1. tetragonal Zn8Ga4TaSb3N16 [P-4], vacancy on the N sublattice: a hydrogen-like model (on r2SCAN's band mass) (remark: a hydrogen-like estimate) depth of the deepest anion vacancy level from the nearest band edge (DD-RSH-CAM) 0.02 eV, donor level below the CBM (DD-RSH-CAM) 0.02 eV